Computed values

* Ir-Al compound IrAl₃ (#63), (010) surface plane, 9.5 Å film: HSE12s DOS near E_F (about ±0.2 eV) 0.297 states/eV per atom
* La-Au-Zn-Ga compound LaAu₂ZnGa₂ (#164), (11-20) surface plane, 8.8 Å film: GGA-PBEsol DOS near E_F (about ±0.2 eV) 0.665 states/eV per atom
* Hf-Ag-Zn compound HfAgZn, film, in (11-20) orientation,, about 9 Å thick, with In for the outermost Ag: r2SCAN meta-GGA DOS near E_F (about ±0.2 eV) 0.533 states/eV per atom
* Cr-Pd compound Cr₃Pd₂, film, in (110) orientation,, about 8 Å thick, with Fe for the outermost Cr: GGA-PBEsol (remark: doubtful) DOS near E_F (about ±0.2 eV) 1.084 states/eV per atom, spin polarization ratio near the Fermi energy 11.69 %, maximum local spin moment 2.001 μB